m-ZrO$_{2}$, Se at the O position, charge -1, spin 1/2, on the O site with 3 Zr at a mean 2.09 Å, about C1 symmetry, nucleus: Zr with 6 O at 2.14 to 2.27 Å and 1 Se at 2.49 Å, with the most spin by DD-PBE0 on HSE06 geometries (remark: hardly checked against measurements for such a metal; the orbital term is left out, and may be large; the isotropic part lacks core polarization) => axial hyperfine parameter b of ⁹¹Zr (defined by A∥ = a + 2b) 10.0 MHz
HfZrO$_{4}$ in #7, Al at the Zr position adjacent to F at the O position, polar orthorhombic phase, Hf and Zr in alternate (001) planes, charge -1, spin 1/2, on the O site with 1 Hf and 2 Zr at a mean 2.11 Å, about C1 symmetry, nucleus: Zr with 6 O at 2.08 to 2.44 Å and 1 F at 2.47 Å, with the most spin by HSE06 (remark: hardly checked against measurements for such a metal; the orbital term is left out, and may be large; the isotropic part lacks core polarization) => axial hyperfine parameter b of ⁹¹Zr (defined by A∥ = a + 2b) -13.3 MHz